{"compound": "Cu(111) + 13.7 S/nm² (adsorbed on the bare surface)", "system": "0.66 nm² cell", "method": "r2SCAN+rVV10", "remark": "a rebuilt layer, which a real surface needn't reach; from a provisional projection", "mean ICOHP before the modification step for the back bonds to copper that remain intact, at a lifted surface copper atom bonded to 2 of the added sulfur atoms [eV]": -0.92, "average ICOHP per intact back bond to Cu on the modified surface (raised surface Cu coordinated by 2 added S) [eV]": -0.57}